Simulation summary

Q: What does DFT (r2SCAN) give for YF3 (P-3c1)?
A: The net magnetic moment μ is 0.00 μ_B/atom.